DFT results

P-doped β-Ga2O3 (C2/m, 1.67% of Ga sites substituted, 6.3×10²⁰ cm⁻³), periodic supercell, dopant charge state q = 0, site next to 4 O, undoped r2SCAN cell parameters, site point group m, SOC not included by LAK on r²SCAN geometries (remark: the same calculation in HSE06 missed its lab check) → calculated shift in bandgap energy from the undoped to the doped crystal (host-like band edges) -0.047 eV